According to MS-PBEl, a Pb$_\text{Cr}$ center in C15 TaCr$_{2}$ (1 in 16) has a substitution energy of 2.11 eV.